{"compound": "orthorhombic ZrGeSeTe₃", "space_group": "Cmc2₁", "system": "Cl incorporated on the Se sublattice, site fraction 1/6", "method": "HSE06+D3(BJ)", "calculated maximum gap around the Fermi energy [eV]": 0.864, "calculated E_gap (HOMO-LUMO) [eV]": 0.000}
{"compound": "WMo3S6Se2", "space_group": "Imm2", "system": "neutral S vacancy (site 2 of 3), 24-atom cell", "method": "GW (G₀W₀@r2SCAN)", "calculated maximum gap around the Fermi energy [eV]": 1.030, "calculated E_gap (HOMO-LUMO) [eV]": 1.030}